[PBEsol] Nb1 Si4 W1(100) surface [Cmmm], 4.6 Å thick: mean distance to the nearest neighbour = 2.511 Å, distance between the film's outermost nuclei = 2.641 Å, shortest distance between two atoms = 2.462 Å
[HSE06] rutile GeO2 [P42/mnm], (100) surface, 11.1 Å film: ionization potential = 9.8 eV
[HSE06@PBE] Mo1 Te4 W1 [Cm], 2D sheet, 3-layer: calculated smallest direct gap = 1.427 eV
[PBEsol] Ti2NbAl3 [P-3m1], (10-10) surface, 3.9 Å film: work function = 4.1 eV
[PBE] Al3 Ga2 In1 N6 [P3m1], In(Al)^× center (site 2 of 3), cell size N_atoms = 36: mean outward shift of the defect site's first shell of neighbours = 0.210 Å, largest shift of a host atom = 0.213 Å
[LDA] t-zirconium(IV) oxide, V(Zr)^× center, cell size N_atoms = 24: largest spin moment on one atom = 0.550 μB
[SCAN] Fe2P-type Pt2Ge(10-10) surface, 17.6 Å thick (remark: doubtful: it includes the strain energy of another functional's geometry): surface energy = 1.6 J/m2
[PBE] Ge2SiN4 [R3m]: calculated band gap = 1.9 eV
[LDA] orthorhombic indium(II) sulfide(010) surface, 5.3 Å thick (remark: doubtful: it includes the strain energy of another functional's geometry): surface energy = 0.7 J/m2
[TPSS] Cd3 Se2 Te1(11-20) surface [P3m1], 6.6 Å thick: calculated smallest direct gap = 1.643 eV
[r²SCAN] As4 Ga5 Sb1(11-20) surface [R3m], 4.1 Å thick: ionization potential = 5.3 eV
[PBE] Co1 Ge1 Ni1 Si1(001) surface [P21], 13.8 Å thick: work function = 4.5 eV
[PBEsol] Ge1 Sn1(110) surface [F-43m], hydrogen-terminated film, 8.6 Å thick: distance between the film's outermost nuclei other than H = 6.400 Å, shortest distance between two atoms other than H = 2.621 Å
[PBEsol] HCdOCl [P63mc], (11-20) surface, 5.5 Å film: ionization potential = 7.4 eV
[HSE06@PBE] anatase hafnium(IV) oxide: calculated smallest direct gap = 6.572 eV [measured: HfO2 (phase not stated): smallest direct gap 5.9 eV]
[PBE] W3MoSi8 [Cmmm], (010) surface, 7.9 Å film: work function = 4.5 eV
[PBE] SnGe2O6 [C2]: formation energy = -1.4 eV/atom
[LDA] MoIrCuAl6 [Cm], Au substituting for Cu, 1 in 4: substitution energy = -0.8 eV
[PBE] Co3 Cu3 Pt2 [P-4m2] (remark: doubtful: it includes the strain energy of another functional's geometry): formation energy = 0.0 eV/atom
[PBE] hexagonal trisodium antimonide [P63/mmc], Pb(Na) center (11-fold site), 1 in every 18 substituted: substitution energy = 1.1 eV
[PBEsol] Al1 As3 In2 [I-4m2], V(In)^× center, 30-atom supercell, elemental reference states: formation energy = 3.4 eV
[rVV10] tetragonal lithium indate(110) surface, 7.7 Å thick: electron affinity = 4.1 eV
[PET-OMat-S (machine-learned potential)] CoCu [P2/m], (001) surface, 18.2 Å film: surface energy = 1.7 J/m2
[PBE] Cr1 Se2 Ti1 [P-3m1]: magnetic moment = 0.9 μB/atom